First-principles data

Crystal & Symmetry & Case & Functional & Remark & Result \\
\hline
the reaction HCl* → Cl* + H* on Rh(211) precovered with 5.6 Cl per nm² & - & 1.07 nm² cell & harmonic transition-state theory on RPBE//rev-vdW-DF2 & any barrier to entering the layer is left out & log10 γ (reaction probability per gas-phase collision with the surface, no blocking by the layer, 300 °C) -4.9 \\
CoSi$_{2}$ & Fm$\bar{3}$m & randomly distributed substitutional In on Si sites, Si-site fraction 4%, overall site fraction 2.9/100 & r2SCAN on PBEsol geometries & - & approx. Co share of PDOS(E$_{F}$) 76 %; approx. Si share of PDOS(E$_{F}$) 20 %; approx. In share of PDOS(E$_{F}$) 4 % \\
amorphous Ga-Zn-O with Ga:Zn = 1:1 & - & Ga atom (bonded to 4 O at 1.82 to 1.92 Å), defect-free, melt-quenched sample 6 & LAK on r2SCAN geometries & such values missed their lab check; a learned potential made the glass & C_Q (e²qQ/h) of ⁷¹Ga -18.1 MHz \\
W(110) (clean surface) & - & F atom (bonded to C; one of 3 alike) of intact adsorbed CF3COOH, adsorbed at a surface density of 0.88 × 10¹⁴ per cm² & PBEsol ΔSCF on r2SCAN+rVV10 geometries & not checked against measurements & ΔBE(F 1s) vs. F bonded to C in CF$_{3}$COOH(g) (adsorbate-free surface work function Φ added) -1.92 eV \\
diffusion of the pair of substitutional Si and a vacancy on Cu sites along the (112)[1-10] symmetric tilt grain boundary in θ-CuAl2 & - & - & RPBE & not checked against measurements & point-defect segregation energy from bulk CuAl$_{2}$ (negative if exothermic) -0.34 eV \\
amorphous indium gallium zinc oxide with an atomic ratio of In:Ga:Zn = 1:1:4 & - & Zn atom (neighbours O at 1.91, 1.92, 2.06 and 2.06 Å; nearest metal Ga at 2.86 Å; 6.32 Å from the defect) at an O vacancy holding one H (charge 0; as H on metal; the missing O was bonded to 2 Ga and 2 Zn; nearest metals Ga at 1.8 Å, Zn at 1.8 Å, Zn at 2.5 Å, Ga at 2.6 Å and Zn at 3.3 Å) & LAK on r2SCAN geometries & a learned potential made the glass; it may ionize in a larger cell; this form is never the stable one in HSE06 & N$_{s}$↑ − N$_{s}$↓ in the atom's PAW sphere 0.003 electrons; p-orbital spin population in the atom's PAW sphere 0.002 electrons; d-orbital spin population in the atom's PAW sphere 0.000 electrons \\
decomposition of adsorbed acetylacetonate into CH$_{3}$CCHC(CH$_{3}$)O* and O* on Al-terminated Ni$_{2}$Al$_{3}$(10$\bar{1}$1) & - & acac: acetylacetonate & optB88-vdW//rev-vdW-DF2 & not checked against measurements & Δ$_{r}$E for separately adsorbed species -1.25 eV \\
monolayer PtSe2 on a polar monolayer of α-In2Se3-type In2Te3 & - & 2×2 on √3×√3 cells, rotated by 30°, the polar layer strained to fit, the polar layer's dipole towards PtSe2, which lies on its fourfold side & r2SCAN+rVV10 & not checked against measurements & energy of the PtSe$_{2}$ conduction band minimum minus that of the polar layer -0.504 eV; PtSe$_{2}$ CB edge vs. vacuum below the polar layer -5.244 eV \\
O$_{4}$SiZr & I4$_{1}$/amd & P–vacancy complex (P$_\text{Si}$–V$_\text{O}$), charge-state-specific ground-state geometry & HSE06 hybrid DFT & the supercell may bias an open shell's anisotropy; not checked against measurements & change in defect formation energy at -1.5% volumetric strain under hydrostatic deformation, charge state 0 -24 meV; change in defect formation energy at +1.5% volumetric strain under hydrostatic deformation, charge state 0 6 meV; formation energy at -2% (001) biaxial strain relative to the unstrained crystal, q = 0 -95 meV; formation energy at +2% (001) biaxial strain relative to the unstrained crystal, q = 0 -16 meV; strain-induced shift in formation energy for the lowest-energy defect orientation, uniaxial stress along [100], -1% strain, q = 0 -25 meV; strain-induced shift in formation energy for the lowest-energy defect orientation, uniaxial stress along [100], +1% strain, q = 0 3 meV \\
ordered Hf$_{0.5}$Zr$_{0.5}$O$_{2}$ & Pc & S atom occupying an O lattice site (S$_\text{O}$), on the O sublattice with 2 Hf and 1 Zr neighbours, average bond length 2.11 Å, total magnetization 1 μB for q = +3 and 0 μB for q = +2, in a metastable structure at q = +2 & r2SCAN meta-GGA & one charge is never the lowest (negative U); the host also self-traps holes; such energies were too low in their lab check & vertical optical transition energy for hole ionization at q = +3 1.62 eV \\
monolayer Al$_{2}$Se$_{2}$Te in the α-In$_{2}$Se$_{3}$ structure with atomic sequence Se–Al–Se–Al–Te from bottom to top & - & relaxed from a polar start, tetrahedral metal below and octahedral metal above & r2SCAN+rVV10 & not checked against measurements & minimum Al–Se distance for 4-fold coordinated Al 2.31 Å; longest Al–Se contact around Al in 4-fold coordination 2.47 Å; Al–Te distance, CN(Al) = 6 2.66 Å; Al–Se distance, CN(Al) = 6 2.72 Å \\
Ga substituted at the Nb position in non-crystalline NbN & - & mean value over the sites sampled & r2SCAN meta-GGA & not checked against measurements; a learned potential made the glass; some hops end in hardly any well; only 2 sites gave a value; sites were chosen for an easy hop of the host's atom & vacancy exchange barrier with a neighboring Nb vacancy 0.28 eV \\
hexafluorobutadiene adsorbed on fluorinated bixbyite Y2O3(111), with 3.1 bridging F per nm² & - & coverage 0.52 per nm², intact & rev-vdW-DF2//r2SCAN+rVV10 & not checked against measurements; at best metastable, as a reacted form is lower in r2SCAN+rVV10 & E$_{ads}$ (negative for stable adsorption) -1.85 eV \\
the reaction Co(CH2CHCH2)(CO)3* → Co(CH2CHCH)(CO)3* + H* on Co(0001) & - & - & RPBE//rev-vdW-DF2 & it probably has a faster way to split & apparent activation barrier, referenced to the gas-phase reactant 0.43 eV \\
As$_{2}$Se$_{3}$ in the amorphous state & - & one H2O molecule & transition-state theory on rev-vdW-DF2 on r2SCAN+rVV10 geometries & not checked against measurements; a learned potential made the glass; uncertain by an order of magnitude or more; a real film may be far more permeable; in some cells one of the path's saddles is unconfirmed, so the barrier may be too low, or a lower path may be missing & log₁₀[P/(mol m⁻¹ s⁻¹ Pa⁻¹)] for the dilute gas at 200 °C, 5-cell median -18.5; log₁₀[P/(mol m⁻¹ s⁻¹ Pa⁻¹)] for the dilute gas at 400 °C, 5-cell median -17.4 \\
monoclinic Ga$_{2}$O$_{3}$ & - & Fe–S complex (Fe$_\text{Ga}$–S$_\text{O}$), charge-state-specific ground-state geometry & DD-r2SCAN & not checked against measurements & trap level E$_{t}$ − E$_{v}$ (2+/0) 2.23 eV; pressure coefficient of the (+2/0) charge transition level with respect to the valence band edge 2 meV/GPa; rate of change with pressure of E$_{C}$ − E$_{T}$ for the (+2/0) level 43 meV/GPa \\